| Compound | Theory | Work function [eV] |
|---|---|---|
| (101)-oriented orthorhombic ScRuSi surface | DFT (r2SCAN) | 3.49 |